Task: estimate the r²SCAN result for AsP₇Sr₅ (No. 8).
Answer: d_avg (Sr site to first-shell neighbours) 3.204 Å